## cubic ordered LiBr0.75Cl0.25 (Pm-3m), shear strain of +1.12% between the [001] and [110] directions
r²SCAN results
electron effective mass: 0.39 m_e

## hexagonal GaS (P63mc)
LDA results
remark: doubtful
electron effective mass: 0.43 m_e

## Ag4V2O7 (P-3m1)
PBE results
electron effective mass: 0.57 m_e

## rock-salt CsF
r²SCAN results
electron effective mass: 0.58 m_e

## HfPbGeSiO8 (P-1)
PBE results
electron effective mass: 0.35 m_e

## monoclinic ordered InTe0.125S0.125Se0.75 (Cm)
LDA results
remark: doubtful: the gap is so narrow that the bands may be inverted
electron effective mass: 0.06 m_e

## monoclinic CrNaSe2 (C2/m), at p = 3 GPa
PBE results
remark: not the ground state
electron effective mass: 0.50 m_e

## tetragonal ordered Ge0.5Si2.5N4 (I-4), +1.5% (100) biaxial strain
r²SCAN results
electron effective mass: 0.80 m_e

## Zn4S3Se (P3m1), +2% uniaxial strain along [0001]
PBE results
electron effective mass: 0.16 m_e

## Pt3ZnO6 (Cmmm)
AM05 results
remark: doubtful: the gap is so narrow that the bands may be inverted
electron effective mass: 1.32 m_e

## wurtzite-derived N2SiZn, uniaxially strained by -3% along [001]
LDA results
electron effective mass: 0.37 m_e

## trigonal Ag2F6Pt (P-3m1)
r²SCAN results
electron effective mass: 1.30 m_e

## orthorhombic GaHf2LiO6 (Pmm2), at the lattice parameters of LiInHf2O6
PW91 results
electron effective mass: 0.69 m_e

## orthorhombic OSn (Cmce)
r²SCAN+rVV10 results
electron effective mass: 0.31 m_e

## trigonal ordered Mg0.5Zn0.5O (P3m1), +3% biaxial strain in (0001), no Poisson relaxation
PBE results
electron effective mass: 0.24 m_e

## TiZrO4 (Cmmm)
PW91 results
remark: doubtful
electron effective mass: 0.94 m_e

## rhombohedral Ag3AsSe3 (R3c)
PBEsol results
electron effective mass: 0.39 m_e

## monoclinic AlB2N3 (Cm), +1.2% (001) biaxial strain
MS2 results
electron effective mass: 2.38 m_e

## cubic O2Zr (Fm-3m)
PW91 results
electron effective mass: 0.81 m_e

## rhombohedral Ba6BiNa2O12Sb (R-3)
PBE+D3 results
electron effective mass: 0.72 m_e

## gamma-O2Te, +1% (100) biaxial strain
PBE results
electron effective mass: 0.72 m_e

## monoclinic S2Zr (P21/c), +1.2% (001) biaxial strain
PBEsol results
electron effective mass: 0.62 m_e

## Ga3Al5As8 (P3m1), +1.2% biaxial strain in the (11-20) plane
LDA results
electron effective mass: 0.09 m_e

## tetragonal O4Sn3Zn (P4mm)
LDA results
electron effective mass: 0.53 m_e